First-principles data

formula & symmetry & system & functional & remark & result \\
\hline
gas-phase dissociative ionization e⁻ + Zr(NMe2) → Zr⁺ + NMe2 + 2 e⁻ & - & - & CCSD(T)//ωB97X-D3(BJ) & not checked against measurements; a ground state's spin is unsure; an atom's spin-orbit lowering may be too small & thermochemical threshold at 0 K 10.25 eV \\
CsCl-type RuAl & - & Ga at the Al position & DFT (PBEsol) & not checked against measurements & elastic dipole P, with Pij = P δij (positive for expansion of the host) 0.4 eV \\
amorphous Al2O3 with 7.2 OH/nm² & - & reaction O-[C3H9Si]* + MoF6 → O-MoF5* + [C3H9Si]F at a full inhibitor layer of (dimethylamino)trimethylsilane (bound by SiMe3(NMe2) + H* → SiC3H9* + C2H7N; 2.7 per nm²), cell footprint 1.11 nm², gas pressure set to 10 Pa & transition-state theory on optB88-vdW//r²SCAN+rVV10 & not checked against measurements; one patch of a glass that a learned potential made; the slab has a lower form; with estimated vibrations & Ea(from adsorbed state, 400 °C) in the Arrhenius rate law 1.11 eV; decadic logarithm of the rate coefficient in s⁻¹ for reaction out of the adsorbed state at 400 °C 2.0; log10(k_rev/s⁻¹) at 400 °C 0.8; log10 of the reactive sticking probability at 400 °C -9.7 \\
gas-phase dissociative ionization e⁻ + GeF4(NCMe) → GeF3(NCMe) + F⁺ + 2 e⁻ & - & NCMe: acetonitrile & r²SCAN-D4//ωB97X-D3(BJ) & not checked against measurements & thermochemical threshold at 0 K 22.66 eV \\
an O vacancy in amorphous Ga-Zn oxide (Ga:Zn = 1:5) & - & 150-atom sample no. 2, Fermi level at the conduction band minimum, against ½O2 & HISS & a learned potential made the glass; not checked against measurements & formation plus migration energy for long-range diffusion, from the lowest-energy site, charge state +2 5.46 eV \\
the reaction Si2H6* → 2 SiH3* on Si-terminated C49-TiSi2(021) (axes a < c < b) & - & - & harmonic transition-state theory on RPBE//rev-vdW-DF2 & the path may rise further; only an estimate, as no saddle converged; further bonds break past the saddle & lg(k_rev/s⁻¹) at 300 °C, site-normalised, unit coverages 0.3; log10 of the reaction probability per gas-surface collision at 300 °C -8.7 \\
gaseous tetrakis(dimethylamido)molybdenum (Mo(NMe2)4) & - & N atom (bonded to 2 C and Mo; one of 4 alike), isolated molecule & r²SCAN ΔSCF on r²SCAN+rVV10 geometries & its lab check passed, but lacked some of these elements & vacuum-referenced N 1s core-level binding energy calibrated against one experimental peak 403.07 eV; XPS chemical shift of N 1s vs. N bonded to 3 H in NH3(g) -2.45 eV; ΔBE_initial(N 1s) vs. N bonded to 3 H in NH3(g) 0.07 eV; screening contribution to the N 1s binding energy shift with respect to N bound to 3 H atoms in gaseous NH3 -2.52 eV \\
the gas-phase ligand exchange BCl3 + SiH(CH3)3 → BHCl2 + SiCl(CH3)3 & - & - & ωB97M-V//ωB97X-D3(BJ) & - & ratio of the Eckart tunneling-corrected to the uncorrected rate constant for the highest TS at 100 °C 1; ratio of the Eckart tunneling-corrected to the uncorrected rate constant for the highest TS at 200 °C 1; ratio of the Eckart tunneling-corrected to the uncorrected rate constant for the highest TS at 300 °C 1; ratio of the Eckart tunneling-corrected to the uncorrected rate constant for the highest TS at 400 °C 1 \\
amorphous InGaZnO4 of low density (5.53 g/cm³) & - & O atom (bonded to 1 In and 2 Ga; 3.45 Å from the defect) at an O vacancy holding one H (charge +1; as H on metal; the missing O was bonded to 2 In, 1 Ga and 1 Zn; nearest metals Ga at 1.8 Å, In at 2.2 Å, In at 2.6 Å, Zn at 3.6 Å and Zn at 3.7 Å) & HSE06 on r²SCAN geometries & such values missed their lab check; a learned potential made the glass; includes a lasting rearrangement of the glass & electric quadrupole coupling constant C_Q of the O-17 nucleus 4.83 MHz \\
clean (100)-oriented TiN surface & - & WF6 adsorbed on a full inhibitor layer of acetic acid (bound by AcOH → C2H3O2* + ½ H2; 5.6 per nm²), less one molecule per cell,, cell footprint 1.78 nm², gas pressure set to 10 Pa & transition-state theory on optB88-vdW//r²SCAN+rVV10 & not checked against measurements; with estimated vibrations & log10 of the equilibrium fractional coverage by the intact molecule at 400 °C, ignoring reactions 0.0 \\
amorphous oxide with a metal composition of In:Ga:Zn = 2:1:2 & - & In atom (bonded to 6 O; 2.61 Å from the defect) at an O vacancy (charge 0; the missing O was bonded to 2 In and 2 Zn; nearest metals Zn at 1.6 Å, Zn at 1.7 Å, In at 1.9 Å, In at 2.6 Å and Ga at 3.4 Å) & LAK on r²SCAN geometries & such values missed their lab check, which had only other elements; a learned potential made the glass & ¹¹⁵In quadrupolar coupling constant C_Q -234 MHz \\
(213) VAl3 surface & I4/mmm & outer planes as cut: Al/Al/V/Al at depths of 0.0/0.4/0.7/1.1 Å, axes: 3.8 × 3.8 × 8.3 Å & RPBE//rev-vdW-DF2 & not checked against measurements & surface energy γ (at mid-range chemical potentials) 1.51 J/m2 \\
SiHI2 adsorbed on Si-terminated HfSi(210) (axes b < c < a) & - & - & rev-vdW-DF2 & an adsorbate has partly split & shortest I-Hf distance (adsorbate I, surface Hf) 2.82 Å; shortest bond from adsorbate Si to surface Si 2.37 Å; shortest Si-Hf distance (adsorbate Si, surface Hf) 3.15 Å; shortest H-Hf distance (adsorbate H, surface Hf) 2.10 Å; max. I-Si bond length (adsorbate) 3.06 Å; Si–H bond length in the adsorbate 1.61 Å \\
Cl-containing Σ = 17 (530)[001] symmetrical tilt boundary in BCC Mo & - & 1.15 at/nm² of solute & r2SCAN meta-GGA & this method missed its lab check & strongest-binding-site segregation energy, relative to the most stable site in bulk Mo (negative if bound) -2.05 eV \\
gas-phase reaction BiH2(NHMe) → BiH2 + NHMe & - & - & a collision-limit estimate on ωB97M-V//PBE0-D3(BJ) & not checked against measurements & upper-limit estimate of log10(k∞ / s⁻¹) at T = 200 °C -2.0; upper-limit estimate of log10(k∞ / s⁻¹) at T = 300 °C 1.5; upper-limit estimate of log10(k∞ / s⁻¹) at T = 400 °C 3.9 \\
single V atom adsorbed on Co(0001) & - & - & transition-state theory on RPBE & the same calculation in r2SCAN+rVV10 missed its lab check on barriers; functionals disagree on its spin & adatom hop rate per path along the easy diffusion direction at 25 °C 1.3e+09 s⁻¹; adatom hop rate per path along the easy diffusion direction at 100 °C 6.2e+09 s⁻¹; adatom hop rate per path along the easy diffusion direction at 250 °C 3.7e+10 s⁻¹; adatom hop rate per path along the easy diffusion direction at 400 °C 1e+11 s⁻¹ \\